DFT results

r2SCAN+rVV10, from the Fermi surface gives Dy6 Hf1 Mg1 S14 Sc2 (space group Pm) an average unscreened plasma frequency of 1.86 eV.